Computed values

formula & case & method & remark & final-state energy, E$_{FS}$, with the bare neutral dangling bond and NH$_3$ in the gas phase as the energy zero [eV] \\
\hline
a Ga dangling bond (backed by three N) near the interface of HfO2 on GaN(0001) & 0.7 Å into the GaN from interface 1, the Ga face, (0001), of GaN against HfO2, total charge 0, reaction: Ga• + NH3 → Ga-NH2 + H & LC-ωPBE & one path at one site in one model; the released atom ends up bonded, not free; an end point may not be fully relaxed; may include a change elsewhere in the stack; the products have a lower arrangement; the end differs between HSE06 and r2SCAN; not checked against measurements & -0.04 \\
a Ge dangling bond (backed by three Si) near the interface of SiO2 on relaxed Si0.75Ge0.25(001) & 0.5 Å into the Si0.75Ge0.25 from interface 2, total charge 0, reaction: Ge• + NH3 → Ge-NH2 + H & RPBE & one path at one site in one model; the bonds that change differ from those named; the released atom ends up bonded, not free; the products have a lower arrangement; not checked against measurements & 1.80 \\
SiO2 on Si0.5Ge0.5(001) strained to Si & Si dangling bond (backed by two Si and one Ge, a centre of the Pb family) near the interface, 0.9 Å into the Si0.5Ge0.5 from interface 1, total charge 0, reaction: Si• + NH3 → Si-NH2 + H & RPBE & one path at one site in one model; the bonds that change differ from those named; the released atom ends up bonded, not free; may include a change elsewhere in the stack; the products have a lower arrangement; not checked against measurements & 0.74 \\